{"compound": "Y-Pt-Cu-Al compound YPt2CuAl", "space_group": "I-4m2", "method": "DFT-r2SCAN", "elastic constant (C11) [GPa]": 156, "elastic constant (C12) [GPa]": 110, "elastic constant (C13) [GPa]": 131, "elastic constant (C33) [GPa]": 206, "elastic constant (C44) [GPa]": 34.8, "elastic constant (C66) [GPa]": 39.4}